Simulation summary

| crystal | symmetry | case | functional | result |
|---|---|---|---|---|
| ZrAl3 | P4/mmm | partner: Al(001) | r2SCAN+rVV10 | r2SCAN+rVV10 work of adhesion W_ad with Al(001) 3.20 J/m²; r2SCAN+rVV10 wetting ratio with Al(001) 1.31 |
| cubic ZrH3 | Pm-3n, #223 | partner: Al(001) | r2SCAN+rVV10 | r2SCAN+rVV10 work of adhesion W_ad with Al(001) 1.63 J/m² |
| tetragonal Ga3Zr | I4/mmm, #139 | partner: Al(001) | r2SCAN+rVV10 | r2SCAN+rVV10 work of adhesion W_ad with Al(001) 3.26 J/m² |
| hexagonal La5Si3Br | P63/mcm, #193 | partner: Al(001), face: (0 0 1) | r2SCAN+rVV10 | r2SCAN+rVV10 work of adhesion W_ad with Al(001) 1.67 J/m²; r2SCAN+rVV10 wetting ratio with Al(001) 0.68 |
| La2NBr | R-3m | partner: Al(001) | r2SCAN+rVV10 | r2SCAN+rVV10 work of adhesion W_ad with Al(001) 2.21 J/m² |